Calculated properties

PBEsol run on lead metasilicate (Pm-3m) finished: mean nearest-neighbor separation = 2.010 Å, unit cell dimension a = 3.712 Å, average distance from Si to its 6 nearest neighbors = 1.856 Å
PBEsol run on hexagonal Li3P (P63/mmc), (10-10) surface, 14.6 Å film finished: mean nearest-neighbor separation = 2.382 Å, film thickness (nucleus to nucleus) = 13.19 Å, shortest nearest-neighbor distance = 2.240 Å
PBEsol run on silver copper sulfide (Cmcm), (100) surface plane, 5.9 Å slab finished: mean nearest-neighbor separation = 2.261 Å, film thickness (nucleus to nucleus) = 4.484 Å, shortest nearest-neighbor distance = 2.149 Å
PBEsol run on niobium (Im-3m), (001) surface plane, 19.6 Å slab finished: mean nearest-neighbor separation = 2.791 Å, film thickness (nucleus to nucleus) = 17.68 Å, shortest nearest-neighbor distance = 2.727 Å
PBE run on PdBa2O3 (Immm), (010) surface plane, 4.1 Å slab finished: mean nearest-neighbor separation = 2.202 Å, film thickness (nucleus to nucleus) = 2.926 Å, shortest nearest-neighbor distance = 1.990 Å
PBEsol run on Pb2CGe (R3m), (11-20) surface plane, 6.1 Å slab (remark: doubtful: the cells may differ in a second way, such as a distortion that only some of them made, so their differences needn't come from the stated change) finished: mean nearest-neighbor separation = 2.183 Å, film thickness (nucleus to nucleus) = 5.425 Å, shortest nearest-neighbor distance = 1.309 Å
PBEsol run on dinickel boride (I4/mcm), (101) surface plane, 4.8 Å slab finished: mean nearest-neighbor separation = 2.031 Å, film thickness (nucleus to nucleus) = 3.493 Å, shortest nearest-neighbor distance = 2.025 Å
LDA run on AlNbN2 (R-3m), (11-20) surface, 7.2 Å film finished: mean nearest-neighbor separation = 2.000 Å, film thickness (nucleus to nucleus) = 5.718 Å, shortest nearest-neighbor distance = 1.932 Å
PBEsol run on VHfN2 (P-6m2), (11-20) surface plane, 8.9 Å slab finished: mean nearest-neighbor separation = 2.002 Å, film thickness (nucleus to nucleus) = 7.321 Å, shortest nearest-neighbor distance = 1.962 Å
PBE run on GeSnSTe (R3m), (11-20) surface, 8.3 Å film finished: mean nearest-neighbor separation = 2.608 Å, film thickness (nucleus to nucleus) = 6.465 Å, shortest nearest-neighbor distance = 2.473 Å
PBEsol run on HfTaNbC3 (P3m1), (11-20) surface, 8.0 Å film finished: mean nearest-neighbor separation = 2.147 Å, film thickness (nucleus to nucleus) = 6.325 Å, shortest nearest-neighbor distance = 2.067 Å
PBE run on TiNbO4 (I-4m2), (100) surface, 7.9 Å film finished: mean nearest-neighbor separation = 1.887 Å, film thickness (nucleus to nucleus) = 6.249 Å, shortest nearest-neighbor distance = 1.810 Å